- F-terminated α-Al2O3(0001) (15.3 F/nm²), ligand transfer F* + AlCl3 → Cl* + AlFCl2, which hands Cl to a top Al atom (originally bonded to 3 O and 3 F), in-plane supercell area: 1.37 nm2: ωB97M-V//r2SCAN+rVV10 (remark: not checked against measurements; a surface atom is also pulled from its site) ΔE_rxn (separated reactants → adsorbed products, before desorption) 0.78 eV
- the gas-phase dissociative ionization e⁻ + ReO2F3 → ReOF3⁺ + O + 2 e⁻: PBE0-D3(BJ)//ωB97X-D3(BJ) (remark: not checked against measurements) thermochemical threshold at 0 K 15.22 eV
- NH2/NH-terminated β-Si3N4(0001) (6.0 NH2 nm⁻², 6.0 NH nm⁻²), band of the symmetric N-H stretch of hydrogen-bonded NH2 bonded to Si (one mode per cell) at the reacting site before the step N-MoF5* + NH3 → N-MoF4(NH2)* + HF (earlier: MoF6 binds at N-H and loses F as HF; one surface proton had also moved), slab model with a cell area of 1.5 nm²: r2SCAN+rVV10 d_avg of the bonds involved in the stretching mode 1.013 angstrom, bond-projected interatomic force constant in Cartesian coordinates 41.2 eV/Å², HB length (H...N) 2.18 angstrom
- H interstitial in amorphous In-Ga-Zn-O (In:Ga:Zn = 3:2:1), mean value over the sites: HSE06 (remark: a learned potential made the glass; not checked against measurements; the RPA puts such levels lower in energy) thermodynamic transition level (+1/-1) below E_C (only the hydride considered at q = -1) -1.02 eV
- diamond-cubic Ge (Fd-3m), interstitial Ge, net spin 0 μB at charge +2 and 1 μB at charge +1: r2SCAN (remark: one charge is never the lowest (negative U); one charge would lose its carrier to a band; such values missed their lab check) reorganization energy in charge state +2, from the optimized geometry of charge state +1 0.93 eV
- zinc-blende GaAs (F-43m), vacancy of As next to a vacancy of Ga, charge -1, spin 1/2, about Cs symmetry, nucleus: As with 4 Ga at 2.45 to 2.47 Å, 2.47 Å from the atom with the most spin: DD-PBE0 on HSE06 geometries (remark: this charge is never the stable one; the isotropic part lacks core polarization) ⁷⁵As isotropic hyperfine coupling constant a_iso 55.4 MHz, ⁷⁵As dipolar hyperfine coupling A_dip (A∥ = A_iso + 2A_dip) 16.7 MHz
- HfSi (hafnium monosilicide) (Pnma, No. 62), ideal stoichiometry: PBEsol + transition-state theory with r2SCAN vibrations (remark: the same calculation in r2SCAN missed its lab check on diffusion in compounds; a lower path may exist) activation energy for net-transport (non-tracer) diffusion of whole formula units along the a axis at 300 °C 6.17 eV, base-10 logarithm of the formula-unit diffusion coefficient for net, non-tracer transport parallel to a, in cm²/s, at 100 °C -82.8, base-10 logarithm of the formula-unit diffusion coefficient for net, non-tracer transport parallel to a, in cm²/s, at 300 °C -53.7, base-10 logarithm of the formula-unit diffusion coefficient for net, non-tracer transport parallel to a, in cm²/s, at 400 °C -45.6
- CH2 + O → CH + OH reaction with all species adsorbed on Mo(111): rev-vdW-DF2 (remark: this method missed its lab check) activation barrier with respect to the separately adsorbed reactants 0.68 eV
- AlH(CH3)F* → AlHF* + CH3* reaction on aluminum-terminated γ-TiAl(110): rev-vdW-DF2 Al-C bond length in the transition state (breaking bond) 3.57 angstrom, ν‡ (magnitude of the imaginary frequency, fixed slab) 55 cm^-1, net charge on the adsorbate at the saddle point (Bader partitioning) -1.54 e, ΔZPE‡ (forward) -0.02 eV
- a-SiO2 with an OH site density of 4.1 sites/nm², reaction O-[C5H13O2Si]* + HfCp(NMe2)3 → O-Hf(C5H5)(NMe2)2* + [C5H13O2Si]NMe2 (HfCp(NMe2)3 = (cyclopentadienyl)tris(dimethylamido)hafnium) at a full inhibitor layer of trimethoxy(propyl)silane (bound by Si(nPr)(OMe)3 + H* → SiC5H13O2* + CH4O; 2.8 per nm²), 1.45 nm² periodic slab model: optB88-vdW//r2SCAN+rVV10 (remark: not checked against measurements; from a constrained structure, not a true saddle; one patch of a glass that a learned potential made; the slab has a lower form) apparent barrier (transition state vs. separated reactants) 3.47 eV, ΔE‡ (from the adsorbed state) 4.42 eV
- V_O defect in amorphous In-Ga-Zn oxide, In/Ga/Zn = 1/1/4, 156-atom model no. 1: DD-PBE0 (remark: a learned potential made the glass; not checked against measurements) CTL (+2/0) depth from the CBM, most stable site at each charge 0.33 eV
- amorphous phase of InGaZnO4 (270 K/ps quench), O atom (bonded to 2 In and 1 Ga; 3.86 Å from the defect) at interstitial H (charge -1; as a hydroxyl; nearest metals Zn at 2.3 Å, In at 2.5 Å, In at 2.6 Å, In at 2.7 Å and In at 2.9 Å): r2SCAN (remark: such values missed their lab check; a learned potential made the glass; metals trap two of the electrons, and in HSE06 such forms are almost never as stable as charge +1) ¹⁷O quadrupolar coupling constant C_Q 4.89 MHz, asymmetry η_Q of the quadrupole coupling tensor 0.75
- tin adatom on a free-standing trigonal-prismatic (2H) MoTe2 monolayer: dielectric-dependent range-separated hybrid r2SCAN (remark: the defect holds the carrier little better than the perfect sheet does; a charge is only barely stable; such values missed their lab check) acceptor level (0/-1) above E_v 1.83 eV, acceptor level (0/-1) below E_c 0.08 eV, (0/-1) charge transition level relative to the vacuum level -3.57 eV
- K + Ti system (two neutral atoms in free space), different orbitals for different spins, lowest state found: scalar-relativistic PBE0 (remark: unlike r2SCAN's) excess of α over β electrons at an interatomic distance of 0.3 Å 1
- In-Ga-O in the amorphous phase (In:Ga at. ratio 1:5), In atom (neighbours O at 2.08, 2.09, 2.10, 2.31, 2.44 and 2.61 Å; nearest metal Ga at 3.11 Å; 6.82 Å from the defect) at an O vacancy holding one H (charge 0; as H on metal; the missing O was bonded to 3 Ga; nearest metals Ga at 1.6 Å, Ga at 1.9 Å, Ga at 2.3 Å, Ga at 3.4 Å and Ga at 3.6 Å): LAK on r2SCAN geometries (remark: a learned potential made the glass; this form is never the stable one in HSE06) s-orbital spin population in the atom's PAW sphere 0.002 electrons, p-electron spin moment of the atom within its PAW sphere 0.001 electrons, atomic d spin population ρ_d within the PAW radius 0.000 electrons
- one F atom replacing one O atom in amorphous In-Ga-Zn oxide (In:Ga:Zn atomic ratio 2:1:1), charge +1, as a fluoride ion, with F bonded to Zn at 1.97 Å, Zn at 2.09 Å, In at 2.31 Å: r2SCAN (remark: a learned potential made the glass) highest harmonic LVM wavenumber of the defect in a rigid host 373 cm^-1, AIM charge q(F) of that atom -0.79 e
- polar orthorhombic (Pca21) HfO2 with Y on 18.8% of the cation sites and compensating vacancies on 4.69% of the O sites, stress-free, one quasi-random Hf26Y6O61 cell, single domain, axis 1 the long one and 3 along the polarization as counted from fluorite: r2SCAN+rVV10 (remark: not checked against measurements; the polar phase is strongly distorted) elastic constant C44 76 GPa, elastic constant C55 64 GPa, elastic constant C66 85 GPa
- diamond cubic silicon (Fd-3m, No. 227), substitutional Pt (Pt_Si), charge -1, spin 1/2, about C1 symmetry, nucleus: Si with 4 Si at 2.35 to 2.36 Å, 5.97 Å from the atom with the most spin, mean of 2 alike: DD-PBE0 on HSE06 geometries (remark: not the lowest state that a search found; the ground state is unsure) atomic spin population (Voronoi partitioning) 0.032 electrons
- wurtzite gallium(III) nitride (P63mc, No. 186), F-for-N substitution paired with a F-for-N substitution (F_N–F_N), ground-state configuration in each charge state: DD-r2SCAN (remark: not checked against measurements) lowest eigenvalue of the elastic dipole tensor in charge state 0 (positive for lattice expansion) 1.1 eV, intermediate principal elastic dipole component, charge 0 (sign convention: positive = expansive) 13.1 eV, elastic dipole tensor, max. principal value (q = 0, > 0 for expansion) 20.4 eV
- borosilicate glass with four B to 15 Si (modelled as Si30B8O72), reaction Si-O + H2O → Si-OH + H-O of one molecule with one Si-O bond, at one 1.63 Å bond picked as typical, with the attacked Si bonded to 4 O, and the leaving O to 2 Si at an angle of 124° to the bond: r2SCAN+rVV10 (remark: this method missed its lab check on reaction energies; the glass is a bond-switching model) free energy change of the reaction at 25 °C with every gaseous species at 1 bar 0.77 eV, free energy change of the reaction at 400 °C with every gaseous species at 1 bar 1.34 eV, free energy change of the reaction at 900 °C with every gaseous species at 1 bar 2.05 eV
- the gas-phase reaction SiEt4 + NH3 → SiEt3(NH2) + C2H6: ωB97M(2)//PBE0-D3(BJ) (remark: not checked against measurements; the barrier from the reactants' complex may be much higher) one-step activation enthalpy at 298 K relative to the separated reactants 228.4 kJ mol⁻¹
- NbB2 (niobium diboride) (P6/mmm, No. 191), vacancy-assisted Ru migration, substituting for Nb, as a complex with a vacant Nb site: optB86b-vdW on r2SCAN geometries (remark: the same calculation in r2SCAN missed its lab check; an upper bound; a lower path may be missing) activation energy of diffusion at a fixed vacancy concentration 4.69 eV
- beta-gallium(III) oxide (C2/m, No. 12), C interstitial defect (C_i), charge 0, on the O site with 3 Ga at 1.84 to 1.94 Å, atom: C with 1 O at 1.26 Å and 2 Ga at 1.94 to 1.97 Å, part of the defect: r2SCAN ΔSCF (remark: such values missed their lab check) C 1s initial-state CLS vs. C_i (q = +4) -6.20 eV
- gaseous BH2(NMe3), name: dihydrido(trimethylamine)boron: ωB97M-V//ωB97X-D3(BJ) energy of the relaxed cation relative to the cation at the neutral geometry -0.61 eV